F6 Li1 Na5 in C2/m | PBEsol (remark: doubtful) | hole mass (harmonic mean over directions) 2.463 m_e
BiSb5Te9 in Cm, +1.2% biaxial strain in the (001) plane | PBE+D3(BJ) | energy relative to the unstrained cell 1.916 meV/atom | mean in-plane stress, positive in tension 0.797 GPa
Ba1 O6 Sr1 Ti2 in I4mm, +1.2% equibiaxial strain in (001) | MACE-MPA-0 (machine-learned potential) | energy relative to the unstrained cell 3.139 meV/atom | mean in-plane stress, positive in tension 3.265 GPa
Ba1 O8 P2 Sn1 in C2/m, uniaxially strained by +1.6% along [001] | HSE06@PBE | computed smallest direct gap 5.932 eV [measured: unstrained Ba1 O8 P2 Sn1 (C2/m): optical gap = 3.65 eV (UV absorption edge, UV-Vis absorption)]
Mn2PdZn in P4/mmm, +1% biaxial strain in the (001) plane | PBE | volume 14.6 Å³ per atom
Au1 Ni3 in Pmmm | LDA | density of states within about 0.2 eV of the Fermi level 1.517 states/eV per atom | mean Fermi velocity 2.008 10⁵ m/s | spin polarisation near the Fermi level -72.30 % | largest spin moment on one atom 0.542 μB
Al3 As3 In2 Sb2 in R3m | MACE-MPA-0 (machine-learned potential) | formation energy -0.24 eV per atom
Au2 Cu1 In1 Sn4 in Pmn2_1 | LDA | density of states within about 0.4 eV of the Fermi level 0.388 states/eV per atom